Within r2SCAN, SrLaIn in P3m1 is found to have a 5p-projected electron count per In site in the occupied bands of 2.8 and an EF-referenced center of mass of the occupied In 5p partial DOS of -0.95 eV. Within r2SCAN, TaCoRh2 in P4/mmm, no. 123 is found to have a Fermi-level density of states g(EF) in the presence of SOC of 0.52 per eV per atom and a cohesive energy including spin-orbit coupling of 6.13 eV per atom. Bi3GaSe6 in Cmc21, no. 36 was studied in r2SCAN+rVV10, where its K/G equals 3.02, its longitudinal sound velocity equals 3.23 km s⁻¹, its shear sound velocity equals 1.55 km s⁻¹, its average elastic wave velocity vm equals 1.74 km s⁻¹, its Debye temperature TD equals 171 K and its κ_min equals 0.38 W/m-K. Within r2SCAN, CrSi in P4/nmm is found to have an elastic modulus c11 of 332 GPa, an elastic modulus c12 of 173 GPa, an elastic modulus c13 of 151 GPa, an elastic modulus c33 of 467 GPa, an elastic modulus c44 of 211 GPa and an elastic modulus c66 of 202 GPa. YMnInSe3 in P21/m, no. 11 was studied in r2SCAN+rVV10, where its E above hull equals 70 meV atom⁻¹, its cohesion energy equals 4.36 eV per atom and its D_calc equals 4.98 g/cm3. Within r2SCAN, Pd5SnP in P4/mmm, no. 123 is found to have a D(EF) of 0.44 per eV per atom. Au2HfGa in I4/mmm was studied in r2SCAN, where its abs(CQ) for Ga equals 36.9 MHz and its highest zero-field quadrupole resonance frequency of the Ga nuclei equals 18.4 MHz. C4H10I3NOPb in P212121, no. 19 was studied in r2SCAN+rVV10 shifted to the HSE06 gap, where its E_onset (direct absorption, α = 1/μm) equals 4.11 eV, its calculated offset of the absorption onset above the band gap equals 0.28 eV, its E_onset (direct absorption, α = 10/μm) equals 4.15 eV, its linear absorption coefficient (direct transitions, 589 nm) equals 0.00 per μm and its photovoltaic efficiency limit of a 0.5 μm film from direct optical transitions equals 0.0 %. Within r2SCAN, SmScSi in I4/mmm is found to have a nearest-neighbour Sc–Si distance of 2.88 Å and a nearest-neighbour Sm–Si distance of 3.13 Å. ordered Mg0.8Zn0.2Cu in P4/mmm, no. 123 was studied in r2SCAN, where its unscreened free-electron (Drude) plasma energy equals 8.26 eV, its minimum principal-axis bare plasma energy ħω_p,min equals 7.61 eV, its ħω of the lowest plasmon equals 12.29 eV, its localised surface plasmon Q factor (−ε1/ε2) for 633 nm light equals 0.87, its solar energy absorption of an opaque layer equals 20 % and its T_lum (film thickness 10 nm) equals 24 %. Within r2SCAN+rVV10, C18H12N2O6 in P-1, no. 2 is found to have a calculated band gap of 2.20 eV. Within r2SCAN+U, MnV(PO4)2F2 in P-1 is found to have an E above hull of 18 meV atom⁻¹ and a D_calc of 3.33 g/cm3. FrRbTl2Cl8 in I-4, no. 82 was studied in r2SCAN+rVV10, where its 4p-projected electron count per Rb site in the occupied bands equals 6.0, its centre of gravity of the occupied Rb 4p states with respect to the top of the valence band equals -8.14 eV, its 6s-projected electron count per Tl site in the occupied bands equals 1.0, its centre of gravity of the occupied Tl 6s states with respect to the top of the valence band equals -5.62 eV, its 6p-projected electron count per Tl site in the occupied bands equals 1.3 and its 3p-projected electron count per Cl site in the occupied bands equals 5.5. Within HSE06, In2SiF6 in Fmmm, no. 69 is found to have a calculated band gap of 3.02 eV. Within r2SCAN+rVV10, Ag2SbBr5 in Cm is found to have an E above hull of 89 meV atom⁻¹, a cohesion energy of 2.53 eV per atom, a D_calc of 4.88 g/cm3 and a formation energy per atom including spin-orbit coupling of -0.454 eV per atom. Y3Mg3Ni2 in C2/m, no. 12 was studied in r2SCAN, where its Y 4d partial density of states at the Fermi level per eV per Y atom equals 1.27 and its Ni 3d partial density of states at the Fermi level per eV per Ni atom equals 0.38. Within r2SCAN, Pu4MoO10 in R-3m, no. 166 is found to have an electron DOS effective mass of 11 m0, a conduction-band effective DOS at 300 K of 9.7e+20 cm^-3, a separation between the lowest conduction band and the next one of the same spin of 0.00 eV, a hole eff. mass of 4.9 m0, a hole DOS mass mdh of 4.2 m0 and a NV (300 K) of 2.1e+20 cm^-3. Within r2SCAN, Sr2Pd4In3Ge in P-4m2, no. 115 is found to have a calculated band gap of 0.00 eV. Sr2NiTeO6 in Fm-3m, no. 225 was studied in r2SCAN+U, where its enthalpy of formation equals -2.22 eV per atom. Within r2SCAN, barium platinate in P63mc, no. 186 is found to have an average QTAIM charge of Ba of 1.65 e, an average QTAIM charge of Pt of 1.44 e and an average QTAIM charge of O of -1.03 e. AgInHfS4 in Imma, no. 74 was studied in r2SCAN, where its average volume of silver atoms by Bader partitioning equals 22.4 Å3, its average volume of indium atoms by Bader partitioning equals 15.3 Å3, its average volume of hafnium atoms by Bader partitioning equals 12.4 Å3 and its average volume of sulfur atoms by Bader partitioning equals 26.8 Å3. CuGaO2 in I-42d was studied in r2SCAN, where its D(EF) equals 0.18 per eV per atom. Within r2SCAN+rVV10, Li2TlGaSe4 in I-4, no. 82 is found to have an electron DOS effective mass of 0.28 m0, a conduction-band effective DOS at 300 K of 3.8e+18 cm^-3, an energy of the next conduction band above the lowest one of 1.81 eV, a hole eff. mass of 0.99 m0, a hole DOS mass mdh of 2.0 m0 and a NV (300 K) of 7.3e+19 cm^-3. Within r2SCAN, Sc4MgRhCu2 in R-3m, no. 166 is found to have an average volume of scandium atoms by Bader partitioning of 12.4 Å3, an average volume of magnesium atoms by Bader partitioning of 9.8 Å3, an average volume of rhodium atoms by Bader partitioning of 28.8 Å3 and an average volume of copper atoms by Bader partitioning of 28.9 Å3.